Computed values

F_O in low-density a-InGaZnO4 (5.24 g/cm³), at an O site originally bonded to Zn at 1.99 Å, Zn at 2.00 Å, In at 2.05 Å, In at 2.16 Å by HSE06 (relaxed in HSE06) (remark: a learned potential made the glass; not checked against measurements; one site in one model; includes a lasting rearrangement of the glass) → Fermi level, counted upwards from the conduction band minimum, at which the ion takes two electrons and parts into a neutral O vacancy and a distant ion (charge +1) 0.57 eV